{"compound": "AuSnBi2", "space_group": "Pmmn", "system": "(100) surface, 5.9 Å film", "method": "PET-OMat-S (machine-learned potential)", "E_surf [J/m²]": 0.3}
{"compound": "ordered Hf0.5Ti0.5B2(100) surface", "space_group": "I-4m2, #119", "system": "6.4 Å film", "method": "SevenNet-0+D3(BJ) (machine-learned potential)", "E_surf [J/m²]": 3.8}
{"compound": "Cu2InAlSe4(100) surface", "space_group": "I-42m, #121", "system": "11.3 Å film", "method": "PET-OMat-S (machine-learned potential)", "E_surf [J/m²]": 0.6}
{"compound": "Li2BaSiTe4(100) surface", "space_group": "I-42m, #121", "system": "7.5 Å film", "method": "r2SCAN", "E_surf [J/m²]": 0.3}
{"compound": "VCu2(10-10) surface", "space_group": "P6/mmm, #191", "system": "10.7 Å film", "method": "LDA", "remark": "doubtful: it includes the strain energy of another functional's geometry", "E_surf [J/m²]": 2.8}
{"compound": "ordered Mg2.5Zn0.5Ag2(110) surface", "space_group": "P4/mmm, #123", "system": "9.4 Å film", "method": "HSE06", "remark": "doubtful: it includes the strain energy of another functional's geometry", "E_surf [J/m²]": 0.8}
{"compound": "Ti2GeN(11-20) surface", "space_group": "R-3m, #166", "system": "7.5 Å film", "method": "LDA", "remark": "doubtful: it includes the strain energy of another functional's geometry", "E_surf [J/m²]": 2.2}
{"compound": "V3Mo3Si2(10-10) surface", "space_group": "R32, #155", "system": "9.7 Å film", "method": "r2SCAN", "E_surf [J/m²]": 3.0}
{"compound": "Sr2In3Bi2(100) surface", "space_group": "C2/m, #12", "system": "5.6 Å film", "method": "MS1", "remark": "doubtful: it includes the strain energy of another functional's geometry", "E_surf [J/m²]": 0.4}
{"compound": "CaMg2S3(010) surface", "space_group": "Immm, #71", "system": "5.4 Å film", "method": "SCAN+rVV10", "remark": "doubtful: it includes the strain energy of another functional's geometry", "E_surf [J/m²]": 0.5}
{"compound": "TiNbSi", "space_group": "P-62m", "system": "(10-10) surface, 17.6 Å film", "method": "HSE06", "remark": "doubtful: it includes the strain energy of another functional's geometry", "E_surf [J/m²]": 2.7}
{"compound": "BaMgO2(010) surface", "space_group": "Pnma, #62", "system": "6.9 Å film", "method": "LDA", "remark": "doubtful: it includes the strain energy of another functional's geometry", "E_surf [J/m²]": 1.1}